First-principles data

Te on Cu's site at the intrinsic stacking fault on (111) in Cu (Fm-3m) was studied in RPBE on r2SCAN geometries (remark: not checked against measurements), where its segregation energy (on the site nearest the fault plane, negative if bound) equals -0.122 eV.
The reaction O-[C3H9Si]* + Ru(EtCp)2 → O-Ru(EtCp)* + [C3H9Si]EtCp (Ru(EtCp)2 = bis(ethylcyclopentadienyl)ruthenium) at a full inhibitor layer of hexamethyldisilazane (bound by SiMe3(NHSiMe3) + H* → SiC3H9* + SiC3H11N; 2.8 per nm²), less one molecule per cell, on amorphous SiO2 surface with an OH density of 4.1 nm⁻² (1.45 nm² surface unit cell, gas-phase pressure of 10 Pa) was studied in transition-state theory on HSE06-D3(BJ)//r2SCAN+rVV10 (remark: not checked against measurements; a higher saddle may lie on the way; from a constrained structure, not a true saddle; one patch of a glass that a learned potential made; the slab has a lower form; with estimated vibrations), where its log10 of the rate constant of the reaction from the adsorbed state in s⁻¹ (250 °C) equals -28.7.
A La substitutional on Al (La_Al) in GaAl7N8 (#8) (atomically ordered alloy, substitution at the 2a Wyckoff site, 4 neighbouring N atoms, average site–N distance 1.90 Å, atoms exchanged with the pure elements) was studied in HSE (remark: a hybrid suits this metal reservoir poorly; not checked against measurements), where its formation energy with Fermi level in mid gap equals 3.19 eV, its most stable charge with Fermi level in mid gap equals 0.00 e, its formation energy with Fermi level at valence band top (charge +1) equals 2.60 eV and its formation energy with Fermi level at valence band top (charge 0) equals 3.19 eV.
threefold-coordinated Si atom bonded to two N and one O, close to the Si2N2O/Si(001) interface (3.5 Å into the amorphous Si2N2O from interface 1, total charge 0, reaction: Si• + HCl → Si-Cl + H) was studied in LC-ωPBE (remark: one path at one site in one model; an end point may not be fully relaxed; more than one step, with one saddle converged; not checked against measurements), where its energy of the transition state relative to the neutral dangling bond alone and HCl in the gas equals 1.46 eV.
An In atom (neighbours O at 2.04, 2.10, 2.23, 2.29, 2.33 and 2.63 Å; nearest metal Ga at 2.92 Å; 3.8 Å from the defect) at an O vacancy (charge +2; the missing O was bonded to 1 In, 1 Ga and 1 Zn; nearest metals Ga at 1.7 Å, Zn at 2.4 Å, In at 2.9 Å, Zn at 3.1 Å and In at 3.6 Å) in amorphous InGaZnO4 quenched at 270 K/ps was studied in LAK ΔSCF on r2SCAN geometries (remark: not checked against measurements; a learned potential made the glass; the structure isn't a minimum in HSE06; without the cell's charged background, about 0.2 eV higher per unit of positive charge), where its core-level In 3d binding-energy shift (relative to its element's mean in the defect-free film) equals 0.36 eV.
Within r2SCAN+rVV10, the ligand transfer F* + SOCl2 → Cl* + SOFCl, which hands Cl to a top Hf atom (originally bonded to 6 F) on (100) surface of HfF4 (1.52 nm^2 surface supercell) is found to have a Cl-Hf distance at the transition state (a bond that the reaction forms) of 2.42 Å, a S-F distance at the transition state (a bond that the reaction forms) of 2.30 Å, a S-Cl distance at the transition state (a bond that the reaction breaks) of 3.15 Å, a F-Hf distance at the transition state (a bond that the reaction breaks) of 2.00 Å and a lower bound on the transition state's imaginary frequency of 184 cm-1.
Within HSE06 on r2SCAN geometries, an O atom (bonded to 3 In and 1 Ga; 2.98 Å from the defect) at an O vacancy holding one H (charge -1; as H on metal; the missing O was bonded to 2 In and 1 Ga; nearest metals Ga at 1.9 Å, In at 2.2 Å, In at 2.5 Å, In at 3.5 Å and In at 3.7 Å) in amorphous In-Ga-Zn-O (In:Ga:Zn = 3:1:1) (remark: such values missed their lab check; a learned potential made the glass; it may ionize in a larger cell; metals trap two of the electrons, and in HSE06 such forms are almost never as stable as charge +1) is found to have a quadrupole coupling C_Q of ¹⁷O of -3.01 MHz.
An O atom (neighbours Ga at 1.97 Å (which has 3 O), Zn at 2.01 Å (4 O), In at 2.15 Å (4 O), In at 2.32 Å (6 O); 2.5 Å from the defect) at an O vacancy (charge 0; the missing O was bonded to 1 In, 1 Ga and 1 Zn; nearest metals Ga at 1.5 Å, Zn at 1.6 Å, In at 2.2 Å, Zn at 3.3 Å and Zn at 3.4 Å) in amorphous In-Ga-Zn-O (In:Ga:Zn = 2:1:2) was studied in r2SCAN with a full core hole (remark: such values missed their lab check; a learned potential made the glass), where its shift of the onset of the O K-edge absorption (relative to the same atom without the defect) equals -1.26 eV and its shift of the centroid of the O K-edge absorption (relative to the same atom without the defect) equals -0.10 eV.
a neutral O atom interacting with a neutral La atom in vacuum (lowest electronic state obtained, classical binary collision, repulsive part of the potential only, energy in the centre-of-mass frame) was studied in scalar-relativistic MP2 (remark: not checked against measurements), where its momentum-transfer cross section (at 100 eV) equals 2.99 Å², its momentum-transfer cross section (at 300 eV) equals 1.90 Å² and its momentum-transfer cross section (at 1000 eV) equals 0.935 Å².
Within r²SCAN, Zr at the Cu(111)/TiN(111) coincidence interface with N-terminated TiN (one impurity atom per 0.66 nm², near-coincidence match of 4:3 surface cells, in-plane rotation 30°, misfit accommodated by straining TiN -2.4% and -2.4%) (remark: not checked against measurements; an idealized interface, with no sites tried inside the TiN; the two sides sheared, so it depends on the coverage) is found to have a free-surface segregation energy from a substitutional site in bulk Cu (negative if bound) (solute on the TiN fracture surface) of -4.58 eV.
CH3NC(CH3)(O)NCH3(a) → CH3NC(CH3)O(a) + CH3N(a) on the ruthenium (10-15) surface was studied in optB88-vdW//rev-vdW-DF2 (remark: the same calculation in rev-vdW-DF2 missed its lab check), where its activation barrier from the adsorbed reactant equals 0.49 eV.
Within ωB97M-V//r2SCAN+rVV10, the etch step CF4(g) → CF3 (on 1 Hf and 1 O) + F (on 2 Hf) (CF4 breaking its C-F bond) on clean m-HfO2(001) (1.06 nm^2 surface supercell) (remark: not checked against measurements; the surface is metastable, as it has a lower form) is found to have an adsorption energy before reaction (negative if bound) of -0.36 eV and a reaction energy (from the separated reactants to the product) of -3.05 eV.
free-standing 2H-MoTe2 monolayer with Cr at the Te site was studied in HSE (remark: such sites, shapes and spins missed their lab check), where its net spin moment (charge +1) equals 5 μB, its distance from the Cr atom to its nearest neighbour, Mo (charge +1) equals 2.87 Å, its Bader charge of the Cr atom (charge +1) equals 0.56 e, its distance from the Cr atom to its nearest neighbour, Mo (charge 0) equals 2.76 Å and its Bader charge of the Cr atom (charge 0) equals 0.54 e.
Within HSE06 on r2SCAN+rVV10 geometries, wurtzite Al0.75Sc0.25N doped with 8.33% B on the cation sites ((0001) film under +1% biaxial strain, one quasirandom Al32Sc12B4N48 supercell, lowest of the unconstrained polarization-reversal paths found, 48 f.u. reversed) (remark: not checked against measurements) is found to have a switching barrier of 49.3 meV per formula unit.
An O atom (bonded to 2 In and 2 Zn; 2.68 Å from the defect) at interstitial H (charge +1; as a hydroxyl; nearest metals Zn at 2.3 Å, Zn at 2.3 Å, Zn at 2.5 Å, In at 2.6 Å and In at 2.7 Å) in amorphous In-Ga-Zn-O (In:Ga:Zn = 3:1:2) was studied in r²SCAN (remark: such values missed their lab check; a learned potential made the glass; the sign means little, as η is near 1), where its quadrupole coupling C_Q of ¹⁷O equals -1.91 MHz and its field-gradient asymmetry η equals 0.90.
Within a collision-limit estimate on PBE0-D3(BJ), the gas-phase reaction V(iBu)Cl3 → VCl3 + iBu (remark: not checked against measurements) is found to have a log10 of an upper bound on the high-pressure rate constant in s⁻¹ (200 °C) of 1.8, a log10 of an upper bound on the high-pressure rate constant in s⁻¹ (300 °C) of 5.0 and a log10 of an upper bound on the high-pressure rate constant in s⁻¹ (400 °C) of 7.2.
Cleavage on the (100) plane of TiN (#225) (titanium and nitrogen in the top layer of each fracture surface, split between planes spaced 2.12 Å apart) was studied in r²SCAN (remark: not checked against measurements), where its relaxed work of separation (both faces together, in the 1×1 cell) equals 2.97 J/m², its rigid work of separation (both faces together, unrelaxed) equals 3.60 J/m², its peak traction (in rigid separation) equals 31.9 GPa, its opening at the peak traction equals 0.39 Å and its rigid work of separation per broken bond equals 1.01 eV.
Within LC-ωPBE-D3(BJ)/SMD//B3LYP-D4, the aqueous cleavage of the Si-O bond of Si(OSiH3)(OH)2-OSiH3 (a cluster model of SiO2) by F⁻ (3 further explicit waters, etchant at 1 mol/L, associative path) (remark: this method missed its lab check) is found to have a Gibbs energy barrier at 25 °C (largest rise from the reactants or any minimum reached first) of 78.0 kJ/mol and a log10 of the Eyring rate per bond in s⁻¹ (25 °C, 1 mol/L of etchant) of -0.9.
Within PBEsol ΔSCF on r2SCAN+rVV10 geometries, a surface O atom (bonded to 2 Zr, and to Si of the adsorbate; 0.2 Å above the adsorbate-free surface's top heavy atom) beside reacted Si2Cl6 (split into Cl4Si2 (on O and Zr) and 2 × Cl (on Zr)) on clean m-ZrO2(-111) (0.75 nm⁻² coverage) (remark: its lab check passed, but had no case like this; other products may be lower) is found to have a core-level O 1s binding energy (from the vacuum level of the adsorbate-free surface, calibrated to one measured line) of 536.62 eV and a core-level O 1s binding-energy shift (relative to the substrate's own line) of 1.28 eV.
Within B2GP-PLYP-D3(BJ)//ωB97X-D3(BJ), the gas-phase dissociation 1,3,5-C6H3F3 → C6H3F2 (SMILES Fc1c[c]cc(F)c1) + F (parent molecule: 1,3,5-trifluorobenzene) (remark: not checked against measurements) is found to have a bond dissociation energy at 0 K of 5.37 eV.
α-PbO2-type TiO2 with 4 Ga for Ti and 4 Sb for Ti in 8 formula units (lowest arrangement found, stress-free, space group P2/c) was studied in r2SCAN+rVV10 (remark: not checked against measurements; the α-PbO2-type cell's phonons weren't tested), where its mean bond length of Ga equals 1.979 Å, its effective coordination number of Ga equals 6, its mean bond length of Sb equals 1.988 Å and its effective coordination number of Sb equals 5.9.
Within HISS, a near-interface Si dangling bond backed by three C, Al2O3 on 4H-SiC(0001) (0.9 Å into the 4H-SiC from interface 1, the Si face, (0001), of 4H-SiC against Al2O3, total charge +1, reaction: among the atoms of Si-H + H in a bond of the channel, a step that breaks C-H, Si-H and Al-O and forms O-H) (remark: one path at one site in one model; an end point may not be fully relaxed; the path dips below its end; not checked against measurements) is found to have an energy of the final state relative to the neutral dangling bond alone, H2 in the gas and a hole at the valence edge of 4H-SiC of -3.15 eV.
a neutral Co atom interacting with a neutral Zn atom in vacuum (energetically most favorable electronic state identified) was studied in scalar-relativistic r2SCAN, where its energy of the next electron configuration found above the lowest (0.25 Å apart) equals 0.44 eV, its energy of the next electron configuration found above the lowest (0.3 Å apart) equals 0.53 eV, its energy of the next electron configuration found above the lowest (0.8 Å apart) equals 0.46 eV, its energy of the next electron configuration found above the lowest (0.9 Å apart) equals 0.42 eV, its energy of the next electron configuration found above the lowest (1 Å apart) equals 0.31 eV and its energy of the next electron configuration found above the lowest (1.1 Å apart) equals 0.57 eV.
B on Ge's site at the coherent twin boundary on (111) in Ge (Fd-3m) (charge -1, relative to its site in the bulk) was studied in HSE06 on r2SCAN geometries (VASP) (remark: not checked against measurements), where its site energy (1.2 Å from the fault's middle, in hexagonal stacking) equals 0.064 eV, its site energy (2.1 Å from the fault's middle, in cubic stacking) equals 0.016 eV and its site energy (4.5 Å from the fault's middle, in cubic stacking) equals 0.003 eV.